Computed values

| Compound | Space group | System | Functional | Remark | Result |
|---|---|---|---|---|---|
| clean Ta(110) | - | Cl atom (bonded to Hf, and to 3 Ta of the surface; one of 2 alike) of intact adsorbed HfCl4, coverage 0.81 per nm² | PBEsol ΔSCF on r2SCAN+rVV10 geometries | its lab check passed, but had no case like this; partly dissociated, with a bond stretched by over 18% | core-level Cl 2p3/2 binding energy (from the Fermi level, calibrated to one measured line) 199.94 eV |
| β-Si3N4(0001) with 6.0 × 10¹⁴ F/cm² and 6.0 × 10¹⁴ NH/cm² | - | etch step (*N)2(*NH)SiF + HF(g) + H2O(g) → (*N)(*NH)SiF2 + *NH + H2O(g) (HF breaking the Si-N back bond (to *N), with H2O as the proton's relay), 1.50 nm² cell | r2SCAN+rVV10 | one edge is a state of the slab's back | highest occupied level of the slab (before the step, relative to vacuum) -6.26 eV; lowest unoccupied level of the slab (before the step, relative to vacuum) -1.67 eV; highest occupied level of the slab (after the step, with any gaseous product gone, relative to vacuum) -6.26 eV; lowest unoccupied level of the slab (after the step, with any gaseous product gone, relative to vacuum) -1.64 eV |
| a-SiO2 (4.1 F/nm²) | - | C atom (bonded to H, C and N; one of 2 alike) of intact adsorbed 1,3-dimethylimidazol-2-ylidene, coverage 0.69 per nm² | PBEsol ΔSCF on r2SCAN+rVV10 geometries | not checked against measurements; one small patch, and a learned potential made the glass; the surface is metastable, as it has a lower form | core-level C 1s binding-energy shift (relative to C bonded to H, C and N in gaseous IMe) 1.05 eV |
| reaction Al(CH3)2Cl* → Al(CH3)2* + Cl* on Al-terminated γ-TiAl(110) precovered with 3.7 CH3CH(CH3)O per nm² | - | 1.37 nm² cell | harmonic transition-state theory on r2SCAN+rVV10//rev-vdW-DF2 | the same calculation in rev-vdW-DF2 missed its lab check on clean surfaces' barriers; an adsorbed state may be short-lived; the layer rearranges into a higher form than its reference, and a lower one may exist; the search may have missed a lower arrangement of the layer; no saddle, as the path falls straight to the products; the slab's lower magnetic state isn't used; may be too fast, as any rise to the separated fragments isn't counted | log10 of the forward rate constant in s⁻¹ (200 °C) 8.9; log10 of the forward rate constant in s⁻¹ (300 °C) 8.9; log10 of the forward rate constant in s⁻¹ (400 °C) 9.0 |
| acidic hydrolytic scission of Ge-H in the SiGe cluster model GeH(SiH3)2-H by H3O⁺ in water | - | 3 further explicit waters, etchant at 1 mol/L, direct path with no adduct | LC-ωPBE-D3(BJ)/SMD//B3LYP-D4 | this method missed its lab check | Gibbs energy of the reactant complex relative to the separated reactants (25 °C) 33.4 kJ/mol; Gibbs energy of the transition state relative to the separated reactants (Ge-O forms, Ge-H breaks and 2 H transfers, 25 °C) 154.3 kJ/mol; Gibbs energy of the product complex relative to the separated reactants (25 °C) 39.8 kJ/mol |
| reaction Sc(MeCp)3* → Sc(cyclo[C(CH2)CHCHCHCH])(MeCp)2* + H* on Al/Sc-terminated Al3Sc(111) precovered with 2.0 (MeCp) per nm² | - | 2.03 nm² cell | rev-vdW-DF2 | the surface itself rearranges | C-H distance in the transition state (breaking bond) 1.62 Å; magnitude of the transition state's imaginary frequency (rigid slab) 905 cm-1; net Bader charge on the adsorbate in the transition state -0.86 e; zero-point correction to the forward barrier -0.21 eV |
| bare anatase TiO2(101) | - | surface Ti atom (bonded to 5 O and H; 0.8 Å below the adsorbate-free surface's top heavy atom) beside intact adsorbed SiH3(NiPr2), coverage 0.86 per nm² | r2SCAN ΔSCF on r2SCAN+rVV10 geometries | its lab check passed, but had no case like this; its calibration, in a metal, may not carry over; less sure, as electrons probably drifted into a level that the hole pulls down; less sure for a transition metal in a compound | core-level Ti 2p3/2 binding energy (from the vacuum level of the adsorbate-free surface, calibrated to one measured line) 463.19 eV |
| SiCl3I on the Co/Si-terminated (110) surface of CoSi2 | - | - | rev-vdW-DF2 | - | zero-point energy change on adsorption 0.01 eV; net Bader charge on the adsorbate 0.04 e; work function change on adsorption (one adsorbate per 1.21 nm²) -0.45 eV; highest harmonic wavenumber of the adsorbate 581 cm-1 |
| Nb-on-Hf substitutional defect near the amorphous HfO2/amorphous SiO2 heterointerface | - | 0.2 Å into the amorphous HfO2 from interface 2, at a site bonded to 7 O | TASK | one site in one model; not converged with the cell's size; the same calculation in HSE06 missed its lab check | transition level above valence band of amorphous HfO2 (0/-1) 4.15 eV |
| GaAs | - | C-S pair (C(As)–S(As)), charge 0, Cs symmetry | HSE06 at r2SCAN's lattice | - | mean distance from C to 4 Ga neighbours (for the defect's C, 64-site cell, one k-point) 2.049 Å; mean distance from S to 3 Ga neighbours (for the defect's S, 64-site cell, one k-point) 2.461 Å |
| TaN | P-62m | Ca migration by the vacancy mechanism, on Ta's site, paired with a vacancy of Ta, rich limits set by the pure elements or spontaneous vacancies, ignoring other compounds | r2SCAN meta-GGA | this method missed its lab check; may not be converged with the cell's size; diffusion in real samples may be far faster | activation energy of diffusion with equilibrium vacancies (Ta-rich) 7.02 eV; activation energy of diffusion with equilibrium vacancies (N-rich) 4.32 eV |
| single Nb adatom on a free monolayer of MoS2, with one top S in 16 missing | - | unreacted with the surface | DFT (PBEsol) | the same calculation in r2SCAN+rVV10 missed its lab check; the program warned about an electronic state | binding energy against the free atom (positive if bound) 6.18 eV |